Computed values

r²SCAN predicts that Rh [Fm-3m] (under a constant hydrostatic pressure of 8 GPa, in tension along [100], other stresses relaxed, stress and strain counted from the hydrostatic state) (remark: run without spin, though a magnetic state lies lower at the highest stress; past the first instability in r2SCAN) has a d(Rh–Rh) (most elongated Rh–Rh bond, tensile strain ε = 12.5%) of 2.796 Å, a d(Rh–Rh) (most elongated Rh–Rh bond, tensile strain ε = 15%) of 2.825 Å, a d(Rh–Rh) (most elongated Rh–Rh bond, tensile strain ε = 17.5%) of 2.854 Å, a d(Rh–Rh) (most elongated Rh–Rh bond, tensile strain ε = 20%) of 2.884 Å, a d(Rh–Rh) (most elongated Rh–Rh bond, tensile strain ε = 22.5%) of 2.916 Å and a d(Rh–Rh) (most elongated Rh–Rh bond, tensile strain ε = 25%) of 2.948 Å.